Simulation summary

gaseous Mo(NtBu)H⁺, triplet, cation of: (tert-butylimido)hydridomolybdenum by ωB97X-D3(BJ) → zero-point energy 3.628 eV